Simulation summary

When the Rh adatom on RhAl(211) (CsCl-type, Al/Rh-terminated) (surface reconstruction not considered) is calculated with PBEsol (remark: the same calculation in r2SCAN missed its lab check on pure metals' adatoms; this ideal face wouldn't be stable in equilibrium), the migration energy along [01-1] is 2.00 eV and the activation energy Q for [01-1] diffusion, formation plus migration, at exact stoichiometry and 300 °C is 3.22 eV.

When interstitial Ru in Ru2Si (Pnma) is calculated with PBEsol (remark: the same calculation in r2SCAN missed its lab check on diffusion in compounds; its lowest form is Ru on Si's site plus Si interstitial), the activation energy for migration along [010] is 1.19 eV, the E_f + Em for diffusion along [010], stoichiometric crystal at 300 °C is 4.82 eV, the migration barrier along the b axis relative to the lowest metastable state on the path is 0.28 eV, the c-axis migration barrier is 1.19 eV, the activation energy for diffusion along c (formation + migration), stoichiometric crystal at 300 °C is 4.82 eV and the Em (∥ c) from the lowest metastable minimum on the path is 0.28 eV.

When Ag diffusing interstitially in TaSi2 (P6222) is calculated with PBEsol on r2SCAN geometries (remark: not checked against measurements), the migration energy for three-dimensional diffusion is 0.83 eV and the solution energy at the highest saddle point, relative to bulk Ag is 6.23 eV.

When migration of the Sc_Al–V_Al pair in alpha-Al2O3 (R-3c) (path: the lowest for long-range travel, charge -3) is calculated with PBEsol (remark: not checked against measurements), the migration barrier Em is 2.36 eV.